* V2Ti4C3N3 (P3m1): HSE06 density of states within about 0.4 eV of the Fermi level 0.310 states/eV per atom, spin polarisation near the Fermi level 30.08 %, largest spin moment on one atom 0.767 μB
* trigonal intermetallic W2Ir3Ru3 (P-3m1, trigonal): HSE12s+SOC density of states within about 0.4 eV of the Fermi level 0.329 states/eV per atom
* orthorhombic intermetallic HfZr6In (Amm2, orthorhombic): HSE06 density of states within about 0.4 eV of the Fermi level 0.933 states/eV per atom
* tetragonal intermetallic TaW3Co8 (P-4m2, tetragonal): LDA density of states within about 0.4 eV of the Fermi level 1.673 states/eV per atom, largest spin moment on one atom 0.002 μB
* cubic CaRhAs (calcium rhodium arsenide) (P213, cubic): WC density of states within about 0.4 eV of the Fermi level 0.360 states/eV per atom
* Sn5Pb4Si3 (P3m1), at 1 GPa: LAK density of states within about 0.4 eV of the Fermi level 0.167 states/eV per atom
* Zr3NbAl2C2 (P-3m1), P-3m1 order with 17% unlike pairs: WC density of states within about 0.4 eV of the Fermi level 0.404 states/eV per atom
* Nb2MoWS6Se2 (P1), -1% biaxial strain in the (001) plane: LDA density of states within about 0.4 eV of the Fermi level 0.487 states/eV per atom
* hexagonal Mo3GaC2 (molybdenum gallium carbide) (P63/mmc, hexagonal), in the Nb3GaC2 lattice: PBEsol density of states within about 0.4 eV of the Fermi level 0.700 states/eV per atom
* rhombohedral Ba4TiRu3O12 (barium titanium ruthenium oxide) (R-3m, rhombohedral), at p = 2.5 GPa: PBEsol density of states within about 0.4 eV of the Fermi level 0.453 states/eV per atom, spin polarisation near the Fermi level -13.60 %, largest spin moment on one atom 0.748 μB
* orthorhombic Ag2InSbSe4 (Cmme, orthorhombic): OFR2 density of states within about 0.4 eV of the Fermi level 0.241 states/eV per atom
* monoclinic La8Sb3As2S3 (C2/m, monoclinic), +0.5% uniaxial strain parallel to [001]: optB88-vdW density of states within about 0.4 eV of the Fermi level 0.400 states/eV per atom